Simulation summary

Formula & Space group & Method & Remark & Calculated band gap with spin-orbit coupling [eV] \\
\hline
monoclinic Sr$_{3}$Ag$_{2}$Sb$_{4}$ (strontium silver antimonide) & C2/m, No. 12 & r2SCAN+rVV10 & - & 0.00 \\
Zr3Ni2Pd2Sb4 & Pm & hybrid DFT (HSE06) & - & 0.00 \\
orthorhombic intermetallic Ta$_{14}$NbW & Cmmm, No. 65 & DFT (r2SCAN) & - & 0.00 \\
Y2CuGeBi & P63/mmc & hybrid DFT (HSE06) & - & 0.00 \\
HoPt2 & Fd-3m & DFT (r2SCAN) & 4f levels left out & 0.00 \\
cubic Cl$_{12}$Cs$_{4}$Ge$_{3}$Sn & Im$\bar{3}$m, No. 229 & hybrid DFT (HSE06) & - & 0.99 \\
trigonal RbScAu$_{2}$Sb$_{2}$ (rubidium scandium gold antimonide) & P$\bar{3}$m1, No. 164 & hybrid DFT (HSE06) & - & 0.00 \\
rhombohedral TlPbCo$_{2}$Cl$_{8}$ (thallium lead cobalt chloride) & R$\bar{3}$, No. 148 & r2SCAN+U+rVV10 & - & 0.00 \\